DFT results

- initially clean Si(100)-p(2×2) (asymmetric dimers) with 5.1 HCl/nm² added, recoil ejection of H from the surface, momentum imparted along the outward normal to H lying 0.81 Å below the uppermost atom and held to the surface by 1 H-Si bond, 1.18 nm² surface cell at 0 K: r2SCAN H–Si bond length to the surface before the recoil 1.48 Å, q(H) of the kicked atom (Bader partitioning, before recoil) -0.59 e